Q: What does HSE06 give for Ge substituting for Si together with added H near the amorphous SiO2/amorphous InGaZnO4 interface (structural model 2) (z = 2.5 Å into amorphous SiO2, with z = 0 at interface 1) (remark: one site in one model; shallow levels aren't counted)?
A: The stable charge state q for any E_F in the a-InGaZnO4 gap is 1 e.

Task: estimate the HISS result for In on Al's site near the interface of amorphous Al2O3 on amorphous InGaZnO4 (0.8 Å into the amorphous Al2O3 from interface 1, at a site bonded to 4 O) (remark: one site in one model; shallow levels aren't counted).
Answer: stable charge state q for any E_F in the a-InGaZnO4 gap 0.00 e